{"formula": "W(110) surface with a 1/2 ML (2×1) oxygen overlayer in threefold sites", "case": "reacted EtSH (split into C2H5S (on W) and H (on W)), coverage 0.88 per nm²", "xc": "r²SCAN on r²SCAN+rVV10 geometries", "remark": "other products may be lower", "work function of the adsorbate-covered surface [eV]": 4.34}
{"formula": "clean (111) surface of iridium", "case": "intact adsorbed Al(NMe2)3, coverage 0.98 per nm²", "xc": "r²SCAN on r²SCAN+rVV10 geometries", "work function of the adsorbate-covered surface [eV]": 4.24}
{"formula": "clean (110) surface of molybdenum", "case": "intact adsorbed SiCl2, coverage 0.89 per nm²", "xc": "r²SCAN on r²SCAN+rVV10 geometries", "remark": "at best metastable, as a reacted form is lower", "work function of the adsorbate-covered surface [eV]": 4.56}
{"formula": "TiN(111) with a complete NH monolayer at the would-be N positions", "case": "adsorbed product of the step N-H* + SiH2Cl2 → N-SiH2Cl* + HCl, coverage 1.08 per nm²", "xc": "r²SCAN on r²SCAN+rVV10 geometries", "remark": "an idealized termination; the product may have lower forms", "work function of the adsorbate-covered surface [eV]": 3.39}
{"formula": "clean Si-Co-Si trilayer-terminated CoSi2(111)", "case": "intact adsorbed RuO4, coverage 0.91 per nm²", "xc": "r²SCAN on r²SCAN+rVV10 geometries", "remark": "partly dissociated, with a bond stretched by over 18%; may be in another magnetic state; at best metastable, as a reacted form is lower; a bond of the surface opens", "work function of the adsorbate-covered surface [eV]": 5.76}
{"formula": "bare Cu(111)", "case": "adsorbed product of the step NMe2* → NMe* + CH3* (earlier: NMe2 is adsorbed alone), coverage 1.14 per nm²", "xc": "r²SCAN on r²SCAN+rVV10 geometries", "remark": "the product may have lower forms", "work function of the adsorbate-covered surface [eV]": 4.24}
{"formula": "clean (111) surface of platinum", "case": "reacted SiMe3(NHSiMe3) (split into C5H16NSi2 (on Pt) and CH3 (on Pt)), coverage 0.94 per nm²", "xc": "r²SCAN on r²SCAN+rVV10 geometries", "remark": "other products may be lower", "work function of the adsorbate-covered surface [eV]": 4.29}
{"formula": "bare Rh(111)", "case": "intact adsorbed Al(NMe2)3, coverage 1.01 per nm²", "xc": "r²SCAN on r²SCAN+rVV10 geometries", "work function of the adsorbate-covered surface [eV]": 3.31}
{"formula": "bare C54-TiSi2(001)", "case": "reacted HfCp(NMe2)3 (split into C6H18HfN3 (on Si and Ti) and C5H5 (on Ti)), coverage 0.64 per nm²", "xc": "r²SCAN on r²SCAN+rVV10 geometries", "remark": "the thin slab distorts; the surface is metastable, as it has a lower form; other products may be lower", "work function of the adsorbate-covered surface [eV]": 3.22}
{"formula": "uncovered, distorted (100) face of TaN in its cubic phase", "case": "intact adsorbed BuSH, coverage 0.65 per nm²", "xc": "r²SCAN on r²SCAN+rVV10 geometries", "remark": "the thin slab distorts; the surface is metastable, as it has a lower form", "work function of the adsorbate-covered surface [eV]": 2.73}